DFT results

| formula | case | method | remark | Mo–O distance in the transition state, breaking bond [angstrom] | abs(ν_imag) at the TS, rigid slab [cm⁻¹] | q_Bader(ads) at the TS [e] | ZPE correction to the forward barrier [eV] |
|---|---|---|---|---|---|---|---|
| reaction MoO2(acac)2* → MoO2(acac)* + acac* on Mo(321) precovered with 5.4 CH3 per nm² | 1.67 nm² cell, acac: acetylacetonate | rev-vdW-DF2 | the barrier may be far too high, as the path may not begin at the reactant's lowest pose; the layer rearranges into a higher form than its reference, and a lower one may exist; the search may have missed a lower arrangement of the layer; DFT didn't follow the whole path | 2.13 | 88 | -2.33 | 0.05 |